DFT results

compound & space group & case & functional & formation energy of interstitial H⁺ at the valence-band top, from H2 gas, by HSE06 [eV] \\
\hline
Cu2HgSnSe3S & Cm & hydrogen interstitial (H_i) & the study of a defect in HSE06 (with r2SCAN's lattice and size correction) & 0.81 \\
HgCdTeS & R3m & hydrogen interstitial (H_i) & the study of a defect in HSE06 (with r2SCAN+rVV10's lattice and size correction) & 0.82 \\
CdIn4As4Se & R3m & hydrogen interstitial (H_i) & the study of a defect in HSE06 (with r2SCAN+rVV10's lattice and size correction) & 0.88 \\